tetragonal PtNi₃ intermetallic (I4/mmm), (100) face, 9.0 Å film
functional: r²SCAN+rVV10
remark: doubtful: it includes the strain energy of another functional's geometry
specific surface energy: 2.75 J m-2

hexagonal CaYPd₄Al₂ intermetallic (P-6m2), (11-20) face, 4.3 Å film
functional: SevenNet-0 (machine-learned potential)
specific surface energy: 1.06 J m-2

monoclinic Sn₂Ge₃S₂Se₃(010) (Cm), 5.9 Å film
functional: DFT-PBEsol
specific surface energy: 0.41 J m-2

Y4Au5In (P4/mmm), (110) surface, 10.0 Å film
functional: DFT-r2SCAN
specific surface energy: 0.92 J m-2

monoclinic palladium zinc oxide (Pd₃Zn₂O₈) (C2/m), (100) face, 9.4 Å film
functional: MACE-MPA-0 (machine-learned potential)
specific surface energy: 0.29 J m-2

tetragonal TaPd intermetallic (P4/mmm), (110) face, 5.9 Å film
functional: r²SCAN+SOC
specific surface energy: 2.45 J m-2

monoclinic magnesium silver indium selenide (Mg₂AgInSe₄) (Cm), (010) face, 4.3 Å film
functional: DFT-r2SCAN
specific surface energy: 0.37 J m-2

monoclinic Ti₄Mo₃ intermetallic (Cm), (010) face, 7.9 Å film
functional: DFT-HSE06
remark: doubtful: it includes the strain energy of another functional's geometry
specific surface energy: 2.50 J m-2

orthorhombic Zr₂Ni₂In intermetallic (Cmmm), (110) face, 7.5 Å film
functional: DFT-HSE06
remark: doubtful: it includes the strain energy of another functional's geometry
specific surface energy: 2.01 J m-2

tetragonal Pt₃In intermetallic (I4/mmm), (100) face, 4.1 Å film
functional: r²SCAN+SOC
specific surface energy: 1.59 J m-2

monoclinic Na₂CN₂(100) (C2/m), 14.2 Å film
functional: SOGGA
remark: doubtful: it includes the strain energy of another functional's geometry
specific surface energy: 0.60 J m-2

monoclinic iron chromium sulfide (FeCr₂S₄) (C2/m), (001) face, 10.2 Å film
functional: DFT-HSE06
remark: doubtful: it includes the strain energy of another functional's geometry
specific surface energy: -1.10 J m-2

tetragonal Mg₃TiNi₄ intermetallic (P4/mmm), (110) face, 10.5 Å film
functional: DFT-HSE06
remark: doubtful: it includes the strain energy of another functional's geometry
specific surface energy: 1.46 J m-2

monoclinic Ti₂TaNb₈ intermetallic (C2/m), (100) face, 11.6 Å film
functional: PET-OMat-S (machine-learned potential)
specific surface energy: 2.07 J m-2

MgYCu2 (Fm-3m), (110) surface, 4.6 Å film
functional: r²SCAN+D3(BJ)+SOC
specific surface energy: 1.36 J m-2

wurtz-stannite Li₂CdGeS₄(110), 10.2 Å film
functional: SevenNet-l3i5 (machine-learned potential)
specific surface energy: 0.26 J m-2

hexagonal Sc₄C₂SbTe(11-20) (P-6m2), 3.4 Å film
functional: TM
remark: doubtful: it includes the strain energy of another functional's geometry
specific surface energy: 1.13 J m-2

hexagonal titanium ruthenium phosphide (TiRuP) (P-62m), (10-10) face, 16.1 Å film
functional: r²SCAN+SOC
remark: doubtful: it includes the strain energy of another functional's geometry
specific surface energy: 2.49 J m-2

tetragonal NbRu₂Al intermetallic (P4/mmm), (110) face, 6.5 Å film
functional: MACE-MPA-0 (machine-learned potential)
specific surface energy: 2.10 J m-2

monoclinic TaW₂Mo₈ intermetallic (C2/m), (001) face, 17.8 Å film
functional: DFT-HSE06
remark: doubtful: it includes the strain energy of another functional's geometry
specific surface energy: 3.69 J m-2

cubic Al(001) (P4₁32), 10.4 Å film
functional: CHGNet 0.3.0 (machine-learned potential)
specific surface energy: 0.49 J m-2
measured: Al (Fm-3m): mean surface energy = 0.98 J/m² (crystal-vapor)

cubic TaPtCuZn intermetallic (F-43m), (110) face, 4.3 Å film
functional: DFT-r2SCAN
specific surface energy: 1.83 J m-2

monoclinic Ca₂La₃Ir₂ intermetallic (C2/m), (110) face, 7.5 Å film
functional: vdW-DF2
remark: doubtful: it includes the strain energy of another functional's geometry
specific surface energy: 0.91 J m-2

BaGa3Al (I4mm), (100) surface, 6.8 Å film
functional: r²SCAN+SOC
specific surface energy: 0.79 J m-2

Zr₂CS MAX phase(11-20), 6.8 Å film
functional: DFT-r2SCAN
specific surface energy: 2.35 J m-2

monoclinic TiCoNi₄Al₄ intermetallic (Cm), (010) face, 4.1 Å film
functional: DFT-r2SCAN
specific surface energy: 1.91 J m-2

trigonal Ta₄W₅ intermetallic (P-3m1), (10-10) face, 3.9 Å film
functional: DFT-r2SCAN
specific surface energy: 3.42 J m-2

trigonal Nb₄V₂Mo₃ intermetallic (P-3m1), (10-10) face, 7.8 Å film
functional: MS-B86bl
remark: doubtful: it includes the strain energy of another functional's geometry
specific surface energy: 2.82 J m-2

monoclinic lanthanum scandium titanium oxide (La₂ScTiO₆) (P2₁/c), (010) face, 5.7 Å film
functional: r²SCAN+D3(BJ)-ATM
remark: doubtful: it includes the strain energy of another functional's geometry
specific surface energy: 1.35 J m-2

trigonal strontium magnesium phosphide (SrMg₂P₂) (P-3m1), (11-20) face, 8.6 Å film
functional: DFT-r2SCAN
specific surface energy: 0.96 J m-2

tetragonal lead hafnium ruthenium oxide (Pb₂HfRuO₆) (I4/m), (100) face, 5.6 Å film
functional: MACE-MPA-0 (machine-learned potential)
specific surface energy: 0.72 J m-2

tetragonal potassium silver selenide (KAgSe) (P4/nmm), (100) face, 17.8 Å film
functional: HSEsol
remark: doubtful: it includes the strain energy of another functional's geometry
specific surface energy: 0.38 J m-2